(0001) surface of β-Si3N4 bearing 6.0 OH and 6.0 NH per square nanometer, band of the antisymmetric Si-C stretch of CH3 bonded to Si (mixed with the rock of CH3 bonded to Si; one mode per cell) at the reacting site after the step O-H* + SiMe3(NMe2) → O-SiMe3* + HNMe2, 1.5 nm² surface cell by rev-vdW-DF2 (remark: the product may have lower forms) → mean length of the stretching bonds 1.870 Å
α-cristobalite SiO2(101) with 4.9 single silanols per nm², band of the O-H stretch of OH bonded to Si (one mode per cell) at the reacting site after the step O-HfI3* + NH3 → O-HfI2(NH2)* + HI (earlier: HfI4 binds at O-H and loses I as HI), 1.6 nm² cell by PBEsol (remark: another conformer than in r2SCAN+rVV10; the product may have lower forms) → mean length of the stretching bonds 0.976 Å
pristine Mo(110) slab, band of the symmetric Mo-C stretch of CH3 bonded to three Mo (one mode per cell) at the reacting site before the step Me* + H* → CH4 (earlier: CH4 dissociates at a bond to H), 1.1 nm² surface cell by rev-vdW-DF2 → mean length of the stretching bonds 2.346 Å
clean Si(111)-2 × 2 bearing adatoms, band of the symmetric As-H stretch of AsH2 bonded to Si (one mode per cell) at the reacting site after the step AsH3(g) → AsH2* + H* (at an adatom and the nearest rest atom (bare Si and bare Si)), 1.5 nm² surface cell by rev-vdW-DF2 (remark: the product may have lower forms) → mean length of the stretching bonds 1.536 Å
H–Ge(100)(2×1) with one Ge–H bond per dimer atom, band of the Hf-N stretch of N bonded to two C and Hf (mixed with the N-C stretch of CH2 bonded to C and N; the lower in wavenumber of 2 such; one mode per cell) at the reacting site after the step Ge-H* + Hf(NEtMe)4 → Ge-Hf(NEtMe)3* + HNEtMe, 1.3 nm² surface cell by rev-vdW-DF2 (remark: the product may have lower forms) → mean length of the stretching bonds 2.015 Å
InGaZnO4 (amorphous, surface OH: 6.9 nm⁻²), band of the Zr-O stretch of O bonded to two Zn and Zr (one mode per cell) at the reacting site before the step O-ZrCl3* + H2O → O-ZrCl2(OH)* + HCl (earlier: ZrCl4 binds at O-H and loses Cl as HCl), 1.2 nm² surface cell by PBEsol (remark: one small patch, and a learned potential made the glass; other bonds also changed, which the equation doesn't show) → mean length of the stretching bonds 1.932 Å
ruthenium(0001) carrying a quarter monolayer of oxygen in hcp hollows, (2×2), band of the C-C stretch of CH bonded to two C and Ru (mixed with the bend of CH bonded to two C and two Ru; bend of CH bonded to two C and Ru; the 2nd highest in wavenumber of 3 such; one mode per cell) at the reacting site after the step RuCp2 → C10H9Ru* + H* (RuCp2 dissociates at a C-H bond of a ring), 1.0 nm² surface cell by PBEsol (remark: the product may have lower forms) → mean length of the stretching bonds 1.436 Å
pristine Ir(111) slab, band of the symmetric Ir-O stretch of OH bonded to two Ir (one mode per cell) at the reacting site after the step H2O → OH* + H* (H2O dissociates at a bond to H), 1.0 nm² surface cell by r2SCAN+rVV10 (remark: the product may have lower forms) → mean length of the stretching bonds 2.140 Å, Cartesian force constant between the bond's two atoms (along the bond) 4.7 eV/Å²